In₄Ga₃Sb₇ (I4̄m2, no. 119), Al_Ga center (site 2 of 2), 1 in 6 by r²SCAN -> calculated gap between filled and empty levels 0.145 eV
Pb6S2Te3Se (Cm) by PBEsol -> mean distance from Te to its 6 nearest neighbours 3.193 Å, mean distance from Se to its 6 nearest neighbours 3.078 Å
AgCoCl₃, V_Cl[0] center (site 1 of 3) in a sheet, 20-atom cell by HSEsol (remark: not the ground state) -> calculated widest gap near the Fermi level 2.913 eV, calculated gap between filled and empty levels 2.913 eV, net spin moment of the cell 11 μB, largest spin moment on one atom 2.635 μB
Cs3RbAu4O4 (Imm2) by r²SCAN (remark: doubtful) -> hole mass (harmonic mean over directions) 5.050 m_e
Pd₁₃Ag₃ (Amm2, no. 38), Au_Pd center (site 5 of 7), 1 in 26 by r²SCAN+D3(BJ)-ATM (remark: doubtful: it includes the strain energy of another functional's geometry) -> substitution energy -0.23 eV
AgSbS2 (Pnma), (100) surface, 15.4 Å film by optPBE-vdW -> electron affinity 4.83 eV
Ru₂AgNi₃ (Pm, no. 6) by HSE06 -> density of states within about 0.4 eV of the Fermi level 0.355 states/eV per atom, spin polarisation near the Fermi level -35.56 %, largest spin moment on one atom 1.966 μB
HfAuAl (P6̄m2, no. 187), V_Al[0] center, 36-atom cell by PBEsol (remark: doubtful) -> density of states within about 0.4 eV of the Fermi level 0.555 states/eV per atom
GaAl₃N₄ (Cc, no. 9), As_N center (site 4 of 4), 1 in 16 by r²SCAN+D3(BJ)-ATM -> substitution energy 5.39 eV
BaCu₂Sb₂ (P4/nmm, no. 129), V_Sb[0] center (4-fold site), 30-atom cell, from the pure elements by r²SCAN -> formation energy 0.81 eV
NbNi₂Al₃ (P4/mmm, no. 123), V_Al[0] center (4-fold site), 24-atom cell, from the pure elements by r²SCAN -> formation energy 3.01 eV
YAu₂ (I4/mmm, no. 139), (001)-oriented surface, 13.4 Å film by HSEsol -> calculated band gap 0.00 eV
ScIrGa (Pnma, no. 62), (001)-oriented surface, 3.7 Å film by r²SCAN -> surface energy 1.62 J/m²
Pd₅Au₂Ag (Pbam, no. 55), Cu_Ag center, 1 in 4 by r²SCAN+SOC (remark: doubtful: it includes the strain energy of another functional's geometry) -> substitution energy -0.01 eV
MgHf3Pt2 (Pmc21), (110) surface, 7.8 Å film by r²SCAN -> mean distance to the nearest neighbour 2.649 Å, distance between the film's outermost nuclei 6.982 Å, shortest distance between two atoms 2.551 Å
SrTeF₆ (C2/m, no. 12), (100)-oriented surface, 8.9 Å film by HSE06 -> surface energy 0.09 J/m²
MnRhTe (F4̄3m, no. 216), (110)-oriented surface, 4.3 Å film by PBEsol -> density of states within about 0.2 eV of the Fermi level 0.849 states/eV per atom, spin polarisation near the Fermi level 93.04 %, largest spin moment on one atom 3.726 μB
In₃GaP₃As (Amm2, no. 38) by HSE06 -> calculated widest gap near the Fermi level 1.213 eV, calculated gap between filled and empty levels 1.213 eV
NbW₆Mo₅ (Immm, no. 71), (001)-oriented surface, 13.4 Å film by r²SCAN -> work function 4.65 eV
Y₃SbO₆ (R3̄, no. 148) by r²SCAN -> volume 15.2 Å³ per atom
Cd3SSe2 (P63mc), (10-10) surface, 11.0 Å film by LDA -> ionization energy 5.82 eV
AgCuCdSnSe₄ (I4̄, no. 82), Cl_Se center, 1 in 20 by vdW-DF3-opt2 (remark: doubtful: it includes the strain energy of another functional's geometry) -> substitution energy -0.48 eV
LaPdSi (P2₁3, no. 198), Sr_La center, 1 in 8 by r²SCAN -> density of states within about 0.4 eV of the Fermi level 0.503 states/eV per atom
zeta-Fe2N-type W₂C, P_C center, 12.5% P by optB88-vdW -> density of states within about 0.4 eV of the Fermi level 0.529 states/eV per atom